{"formula": "Hf4S2Se5Te", "sg": "P3m1, #156", "case": "neutral V(S) center (site 1 of 2), 48 atoms per supercell, pure elements as reference", "xc": "rVV10", "formation energy [eV]": 4.5}